Formula & System & Method & Remark & Result \\
\hline
ionization of [Ti(H$_3$SiO$_4$)(OH)(H$_2$O)$_4$]²⁺ in water to H⁺ and the conjugate base [Ti(H$_3$SiO$_4$)(OH)$_2$(H$_2$O)$_3$]⁺ & ligand, in any protonation state: silicate & LC-ωPBE-D3(BJ)/SMD//B3LYP-D4 with no outer waters and a literature proton hydration energy & the same calculation in ωB97M-V/SMD missed its lab check; the method's mean absolute error on like measurements is 4.1 log units & pK_a at 25 °C -4.9 \\
[WO$_2$(O$_2$)(OH)]⁻ = [WO$_3$(O$_2$)]²⁻ + H⁺ (aqueous) & ligand, in any protonation state: peroxide & ωB97M-V/SMD//B3LYP-D4 with no outer waters and a literature proton hydration energy & this method missed its lab check; the method's mean absolute error on like measurements is 4.1 log units & pK_a at 25 °C 10.0; standard Gibbs free energy of reaction at 25 °C 57.3 kJ mol⁻¹ \\
[CeF2(H2O)6]⁺(aq) ⇌ [CeF2(OH)(H2O)2](aq) + 3 H2O + H⁺(aq) & - & ωB97M-V/SMD//B3LYP-D4 with no outer waters and a literature proton hydration energy & this method missed its lab check; the method's mean absolute error on like measurements is 4.1 log units & pK_a at 25 °C 10.4; standard Gibbs free energy of reaction at 25 °C 59.1 kJ mol⁻¹ \\
deprotonation of [Sc(OH)$_3$(H$_2$O)$_3$] to [Sc(OH)$_4$(H$_2$O)$_2$]⁻ and H⁺ in aqueous solution & - & r2SCAN-D4/SMD//B3LYP-D4 with no outer waters and a literature proton hydration energy & the same calculation in ωB97M-V/SMD missed its lab check; the method's mean absolute error on like measurements is 4.0 log units & pK_a at 25 °C 13.5 \\
the aqueous equilibrium [Pb(OH)(H2O)4]⁺ ⇌ [Pb(OH)2(H2O)2] + H2O + H⁺ & - & r2SCAN-D4/SMD//B3LYP-D4 with 12 explicit outer waters & the same calculation in ωB97M-V/SMD missed its lab check; the method's mean absolute error on like measurements is 2.6 log units & pK_a at 25 °C 7.2 \\
the aqueous equilibrium [HfCl3(OH)(H2O)2] ⇌ [HfCl3(OH)2(H2O)]⁻ + H⁺ & - & PBE0-D3(BJ)/SMD//B3LYP-D4 with 12 explicit outer waters & the same calculation in ωB97M-V/SMD missed its lab check; the method's mean absolute error on like measurements is 2.2 log units & pK_a at 25 °C 2.5 \\
the aqueous equilibrium [Al(C6H5O7)(H2O)3] ⇌ [Al(C6H5O7)(OH)(H2O)2]⁻ + H⁺ & ligand, in any protonation state: citrate & ωB97M-V/C-PCM//B3LYP-D4 with no outer waters and a literature proton hydration energy & the same calculation in ωB97M-V/SMD missed its lab check & pK_a at 25 °C 2.7 \\
ionization of [Ga(H$_3$SiO$_4$)(H$_2$O)$_5$]²⁺ in water to H⁺ and the conjugate base [Ga(H$_3$SiO$_4$)(OH)(H$_2$O)$_4$]⁺ & ligand, in any protonation state: silicate & ωB97M-V/SMD//B3LYP-D4 with 12 explicit outer waters & this method missed its lab check; the method's mean absolute error on like measurements is 1.6 log units & pK_a at 25 °C 3.7; standard Gibbs free energy of reaction at 25 °C 21.1 kJ mol⁻¹ \\
reaction [Co(H$_2$O)$_6$]³⁺ ⇌ [Co(OH)(H$_2$O)$_5$]²⁺ + H⁺ in aqueous solution & - & ωB97M-V/SMD//B3LYP-D4 with no outer waters and a literature proton hydration energy & this method missed its lab check; the method's mean absolute error on like measurements is 4.1 log units & pK_a at 25 °C -7.5; standard Gibbs free energy of reaction at 25 °C -42.9 kJ mol⁻¹ \\
deprotonation of [ZrF$_2$(OH)$_2$(H$_2$O)$_2$] to [ZrF$_2$(OH)$_3$(H$_2$O)]⁻ and H⁺ in aqueous solution & - & PBE0-D3(BJ)/SMD//B3LYP-D4 with 12 explicit outer waters & the same calculation in ωB97M-V/SMD missed its lab check; the method's mean absolute error on like measurements is 2.2 log units & pK_a at 25 °C 5.0 \\
deprotonation of [Ta(HPO$_4$)(OH)$_3$(H$_2$O)$_2$] to [Ta(HPO$_4$)(OH)$_4$(H$_2$O)]⁻ and H⁺ in aqueous solution & ligand, in any protonation state: phosphate & DLPNO-CCSD(T)/CBS//B3LYP-D4 plus ωB97M-V/SMD solvation with no outer waters and a literature proton hydration energy & the same calculation in ωB97M-V/SMD missed its lab check; the method's mean absolute error on like measurements is 4.4 log units & pK_a at 25 °C 1.7 \\
solution equilibrium C$_4$H$_7$NO$_4$ ⇄ C$_4$H$_6$NO$_4$⁻ + H⁺ (solvent: water) & ligand, in any protonation state: iminodiacetate & LC-ωPBE-D3(BJ)/SMD//B3LYP-D4 with no outer waters and a literature proton hydration energy & the same calculation in ωB97M-V/SMD missed its lab check; the method's mean absolute error on like measurements is 3.8 log units & pK_a at 25 °C 4.5 \\